gaseous Ru(CO)4(PH3), name: tetracarbonyl(phosphine)ruthenium by ωB97M-V//ωB97X-D3(BJ) -> C 2p weight in the excess-electron MO of the fragmented anion 41 %, Ru 4d weight in the excess-electron MO of the fragmented anion 19 %, O 2p weight in the excess-electron MO of the fragmented anion 18 %, C 2s weight in the excess-electron MO of the fragmented anion 8 %, fraction of the fragmented anion's excess-electron orbital lying outside the occupied free-atom shells 8 %, RMS radius of the excess-electron orbital in the fragmented anion 2.2 Å